DFT results

compound, theory, remark, result
a single Ru adatom on Ru(0001) with Sn in a quarter of its top layer, r2SCAN+rVV10, not checked against measurements; functionals disagree on its spin; the slab's magnetism may be an artefact; the added element's arrangement is assumed, hopping diffusion barrier E_hop along the lowest-barrier direction 0.852 eV
single Ru adatom on clean tetragonal W2N(001) (β-Mo2N structure), RPBE, "the same calculation in r2SCAN+rVV10 missed its lab check on barriers; the adatom is metastable, as it's lower once it enters or rearranges the surface; it may sink or react before it hops; the surface is metastable, as it has a lower form", hopping diffusion barrier E_hop along the lowest-barrier direction 1.069 eV
individual Ru atom on the (211) surface of W, r2SCAN+rVV10, this method missed its lab check on barriers; the program warned about an electronic state; the slab's magnetism may be an artefact, "hopping diffusion barrier E_hop along the lowest-barrier direction 0.708 eV; activation energy for surface diffusion by hopping, second-lowest-barrier direction 1.811 eV; adatom–substrate atom exchange barrier 1.962 eV"
individual Pd atom on the (110) surface of Ta, DFT-PBEsol, the same calculation in r2SCAN+rVV10 missed its lab check on barriers, hopping diffusion barrier E_hop along the lowest-barrier direction 0.533 eV
a single Au adatom on monolayer MoS2, DFT-PBEsol, the same calculation in r2SCAN+rVV10 missed its lab check on barriers, hopping diffusion barrier E_hop along the lowest-barrier direction 0.025 eV
single Co adatom on a single pseudomorphic layer of Nb on Mo(110), r2SCAN+rVV10, not checked against measurements; functionals disagree on its spin; the added element's arrangement is assumed, hopping diffusion barrier E_hop along the lowest-barrier direction 0.323 eV
single Cr atom adsorbed on clean TiN(100), rev-vdW-DF2, the same calculation in r2SCAN+rVV10 missed its lab check on barriers; the program warned about an electronic state, hopping diffusion barrier E_hop along the lowest-barrier direction 0.480 eV
single Cu adatom on Cu(111) at an I coverage of 0.25 ML, DFT-PBEsol, not checked against measurements; the added element's arrangement is assumed, hopping diffusion barrier E_hop along the lowest-barrier direction 0.120 eV
isolated Ir adatom on Ir(111) with in-surface Cu at a concentration of 1/4 ML, r2SCAN+rVV10, not checked against measurements; the added element's arrangement is assumed, hopping diffusion barrier E_hop along the lowest-barrier direction 0.901 eV; adatom–substrate atom exchange barrier 1.345 eV
isolated Rh adatom on Rh(111) with in-surface Mg at a concentration of 1/4 ML, DFT-PBEsol, not checked against measurements; the added element's arrangement is assumed, hopping diffusion barrier E_hop along the lowest-barrier direction 0.923 eV
isolated ruthenium adatom on the (0001) surface of cobalt subjected to 1.5% tensile biaxial strain, r2SCAN+rVV10, not checked against measurements, hopping diffusion barrier E_hop along the lowest-barrier direction 0.072 eV
individual Ag atom on the (111) surface of Ni, RPBE, the same calculation in r2SCAN+rVV10 missed its lab check on barriers, hopping diffusion barrier E_hop along the lowest-barrier direction 0.043 eV